Q: What does HSE06 on r²SCAN geometries give for an O atom (neighbours Zn at 1.92 Å (which has 3 O), Zn at 1.94 Å (4 O), In at 2.08 Å (5 O); 2.77 Å from the defect) at interstitial H (charge -1; as H on metal; nearest metals Zn at 1.8 Å, In at 1.9 Å, In at 2.8 Å, Ga at 2.8 Å and In at 3.1 Å) in InGaZnO$_4$ (amorphous, low density, 5.24 g/cm³) (remark: such values missed their lab check; a learned potential made the glass; usually not the lowest form at this charge)?
A: The ¹⁷O quadrupolar coupling constant C_Q is 3.86 MHz and the EFG asymmetry parameter η is 0.81.